We ran DFT-r2SCAN on MnPt(CN)<sub>3</sub> in C2/m, No. 12 and found that its volumetric mass density is 4.46 g/cc, its cohesion energy is 5.70 eV atom⁻¹ and its N(E<sub>F</sub>) is 0.037 per eV per atom.